Simulation summary

SrNb2O6 (No. 200), (100) surface by band alignment in G0W0 (on r2SCAN's bands) (remark: about 1.4 eV more on a face of like energy; the crystal distorts in a learned potential) → G0W0 ionization potential 6.72 eV, one-shot GW electron affinity at the most stable facet 3.74 eV